With DFT (r2SCAN), we obtain for an O atom (bonded to 2 In and 1 Zn; 3.55 Å from the defect) at interstitial H (charge -1; as H on metal; nearest metals In at 1.9 Å, In at 2.1 Å, In at 2.9 Å, In at 3.2 Å and In at 3.7 Å) in non-crystalline In–Ga–Zn oxide with [In]:[Ga]:[Zn] = 3:1:1 (remark: not checked against measurements; a learned potential made the glass; usually not the lowest form at this charge; includes a lasting rearrangement of the glass; without the cell's charged background, about 0.2 eV higher per unit of positive charge; with the core hole its sign may differ) an initial-state O 1s binding-energy shift (relative to its element's mean in the defect-free film) of -0.16 eV and an initial-state O 1s binding-energy shift (relative to the same atom without the defect) of -0.04 eV.
With DFT (r2SCAN), we obtain for an O atom (bonded to 2 In and 1 Ga; 2.28 Å from the defect) at interstitial H (charge +1; as a hydroxyl; nearest metals In at 2.5 Å, In at 2.7 Å, Ga at 2.7 Å, In at 2.8 Å and In at 2.9 Å) in non-crystalline In–Ga–Zn oxide with [In]:[Ga]:[Zn] = 10:1:1 (remark: not checked against measurements; a learned potential made the glass; includes a lasting rearrangement of the glass; without the cell's charged background, about 0.2 eV higher per unit of positive charge; with the core hole its sign may differ) an initial-state O 1s binding-energy shift (relative to its element's mean in the defect-free film) of -0.10 eV and an initial-state O 1s binding-energy shift (relative to the same atom without the defect) of 0.39 eV.
With DFT (r2SCAN), we obtain for an O atom (bonded to 2 In and 2 Zn; 3.26 Å from the defect) at interstitial H (charge +1; as a hydroxyl; nearest metals Zn at 2.4 Å, In at 2.5 Å, Zn at 2.8 Å, Zn at 2.9 Å and Ga at 3.2 Å) in low-density a-InGaZnO4 (ρ = 4.75 g/cm³) (remark: not checked against measurements; a learned potential made the glass; includes a lasting rearrangement of the glass; without the cell's charged background, about 0.2 eV higher per unit of positive charge; with the core hole its sign may differ) an initial-state O 1s binding-energy shift (relative to its element's mean in the defect-free film) of 0.14 eV and an initial-state O 1s binding-energy shift (relative to the same atom without the defect) of 0.03 eV.
With DFT (r2SCAN), we obtain for an O atom (bonded to 2 In and 2 Ga; 3.76 Å from the defect) at interstitial H (charge -1; as H on metal; nearest metals In at 1.8 Å, In at 2.1 Å, Ga at 2.9 Å, In at 3.0 Å and Ga at 3.4 Å) in non-crystalline In–Ga–Zn oxide with [In]:[Ga]:[Zn] = 2:3:1 (remark: not checked against measurements; a learned potential made the glass; usually not the lowest form at this charge; without the cell's charged background, about 0.2 eV higher per unit of positive charge; with the core hole its sign may differ) an initial-state O 1s binding-energy shift (relative to its element's mean in the defect-free film) of -0.30 eV and an initial-state O 1s binding-energy shift (relative to the same atom without the defect) of -0.31 eV.